First-principles data

tetragonal TiTaRu4Al2 (P4/mmm, tetragonal); r2SCAN meta-GGA; density of states within about 0.4 eV of the Fermi energy 0.602 states/eV per atom
trigonal SrVZnF6 (P312, trigonal), neutral Cu_i center, 27 atoms per supercell; BLYP (remark: doubtful); calculated largest energy gap near the Fermi level 1.132 eV